Simulation summary

Q: What does PET-OMat-S (machine-learned potential) give for hexagonal Co4PtNi (P6/mmm)?
A: The heat of formation is 0.0 eV per atom.

Q: What does rev-vdW-DF2 give for rhombohedral CrO2 (R3m)?
A: The heat of formation is -1.9 eV per atom.
When CrO2 (P42/mnm) is measured, the formation enthalpy is -582.8 kJ/mol, or -2.013 eV/atom (298 K).

Task: estimate the HSE06 hybrid DFT result for tetragonal RuCoCuGa (P4mm) (remark: doubtful).
Answer: heat of formation 0.0 eV per atom

Q: What does DFT-LDA give for trigonal Hg5ZnSeSTe4 (P3m1) (2 + 2 superlattice) (remark: doubtful: it includes the strain energy of another functional's geometry)?
A: The heat of formation is -0.2 eV per atom.